Computed values

At the PET-MAD-S 1.6 (machine-learned potential) level, the (11-20) surface of Zr2CN in R-3m (6.5 Å film) shows an E_surf of 3.14 J/m^2.
At the HSE06 hybrid DFT level, a neutral Sn vacancy in rutile SnO2 in P42/mnm (24-atom cell) shows a calculated energy of the lowest unoccupied state relative to the highest occupied state of 0.000 eV, a cell spin magnetic moment of 4 μ_B and a largest local magnetic moment (spin contribution) of 0.611 μ_B.
According to HSE06@PBE, the (100) surface plane of monoclinic aluminum niobate (thickness t = 5.8 Å) has an ionization energy of 8.82 eV.
According to GGA-PBE, a neutral Zr vacancy in HfZrCN in P4/mmm (32-atom cell, from the pure elements) (remark: doubtful: it includes the strain energy of another functional's geometry) has a formation energy of 6.18 eV.